{"formula": "CaZrNP", "sg": "R3m, no. 160", "xc": "DFT-LDA", "mean density of states in a window of roughly ±0.2 eV centred on E_F [states/eV per atom]": 0.168, "mean Fermi velocity ⟨v_F⟩ [10⁵ m/s]": 5.415}
{"formula": "NiMn", "sg": "P4/mmm, no. 123", "case": "fixed PtMn cell", "xc": "GGA-PBEsol", "net spin moment [Bohr magnetons per atom]": 0.0}